Computed values

r2SCAN+rVV10 gives the 180° domain wall on (21-30) in wurtzite CuBr (an IDB* with a kink every 2½ cells, whose step moves those kinks, at +3% biaxial strain across the polar axis) a mean bond length of Cu (inside a domain) of 2.458 Å, a mean bond length of Cu (at the wall) of 2.472 Å and a mean bond length of Cu (at the moving wall's transition state) of 2.464 Å.